Computed values

HSE06@PBE run on HNaS, film, in (100) orientation,, about 11 Å thick (on the ordered crystal's own axes), with Ag for the outermost Na finished: valence band maximum below the vacuum level = 6.50 eV
DFT (LDA) run on GaS (No. 160), two-dimensional crystal, 2 layers finished: valence band maximum below the vacuum level = 6.12 eV; vs experiment: GaS (P63/mmc): ionisation energy = 6.5 eV